Q: What does DFT-PBEsol give for Li4BaP2 [R-3m]?
A: The hole mass (harmonic mean over directions) is 0.482 m_e, the shear modulus (Hill average) is 33.03 GPa, the Young's modulus (Hill average) is 78.48 GPa, the elastic constant C11 is 94.99 GPa and the elastic constant C12 is 18.34 GPa.

Q: What does DFT-r2SCAN give for Na2CuAg3Cl6 [C2] (remark: doubtful)?
A: The hole mass (harmonic mean over directions) is 3.376 m_e.

Q: What does DFT-PBEsol give for MgCd2ZnO4 [Cm]?
A: The hole mass (harmonic mean over directions) is 0.306 m_e, the shear modulus (Hill average) is 27.20 GPa, the Young's modulus (Hill average) is 75.68 GPa, the Poisson's ratio (Hill average) is 0.391, the longitudinal speed of sound in a polycrystal is 5.161 km/s and the transverse speed of sound in a polycrystal is 2.183 km/s.

Task: estimate the DFT-PBEsol result for Ga4Se7S [P1].
Answer: hole mass (harmonic mean over directions) 2.200 m_e, shear modulus (Hill average) 17.54 GPa, Young's modulus (Hill average) 42.46 GPa, highest zone-centre vibration of the computed cell 364.1 cm⁻¹, energy of mixing from GaSe2 and GaS2 in the P1 structure 0.143 meV/atom and Poisson's ratio (Hill average) 0.210

Task: estimate the DFT-PBEsol result for BaAuF5 [P-1] (remark: doubtful).
Answer: hole mass (harmonic mean over directions) 1.041 m_e

Task: estimate the DFT-PBEsol result for PbHg2ZnSe4 [Pm] (remark: doubtful).
Answer: hole mass (harmonic mean over directions) 1.125 m_e

Q: What does DFT-PBEsol give for MgHg2ZnTe4 [Pmm2]?
A: The hole mass (harmonic mean over directions) is 0.085 m_e, the shear modulus (Hill average) is 14.98 GPa, the Young's modulus (Hill average) is 40.15 GPa, the highest zone-centre vibration of the computed cell is 248.1 cm⁻¹, the Poisson's ratio (Hill average) is 0.340 and the longitudinal speed of sound in a polycrystal is 3.108 km/s.

Task: estimate the DFT (LDA) result for BaB2GeO6 [R-3] (remark: doubtful).
Answer: hole mass (harmonic mean over directions) 2.277 m_e

Q: What does vdW-DF3-opt2 give for AgMgZnGaS4 [I-4]?
A: The hole mass (harmonic mean over directions) is 0.565 m_e and the energy of mixing from AgZn2GaS4 and AgMg2GaS4 in the I-42m structure is 0.618 meV/atom.

Q: What does rev-vdW-DF2 give for AlSiTe [R-3m]?
A: The hole mass (harmonic mean over directions) is 0.298 m_e, the shear modulus (Hill average) is 21.99 GPa, the Young's modulus (Hill average) is 53.97 GPa, the elastic constant C11 is 94.67 GPa and the elastic constant C12 is 24.96 GPa.

Task: estimate the WC result for Ba2AlTaO6 [Fm-3m] (remark: doubtful).
Answer: hole mass (harmonic mean over directions) 1.145 m_e

Q: What does DFT-PBEsol give for Ga4Al3PAs6 [R3m]?
A: The hole mass (harmonic mean over directions) is 0.154 m_e.

Task: estimate the DFT-PBEsol result for B8As7P [P3m1].
Answer: hole mass (harmonic mean over directions) 0.307 m_e, shear modulus (Hill average) 133.3 GPa, Young's modulus (Hill average) 305.9 GPa, highest zone-centre vibration of the computed cell 743.7 cm⁻¹, energy of mixing from BP and BAs in the P63mc structure 5.129 meV/atom and Poisson's ratio (Hill average) 0.148

Task: estimate the r2SCAN+D3(BJ) result for ZrTi2S3H3Br3 [Cm].
Answer: hole mass (harmonic mean over directions) 1.207 m_e, highest zone-centre vibration of the computed cell 1316 cm⁻¹ and energy of mixing from ZrSHBr and TiSHBr in the R3m structure 13.62 meV/atom

Q: What does LAK give for chalcopyrite ZnGeSb2 [I-42d]?
A: The hole mass (harmonic mean over directions) is 0.058 m_e.

Q: What does DFT-PBEsol give for BeCd3Se4 [I-42m]?
A: The hole mass (harmonic mean over directions) is 0.232 m_e, the shear modulus (Hill average) is 21.13 GPa, the Young's modulus (Hill average) is 56.51 GPa, the elastic constant C11 is 76.20 GPa and the elastic constant C12 is 49.00 GPa.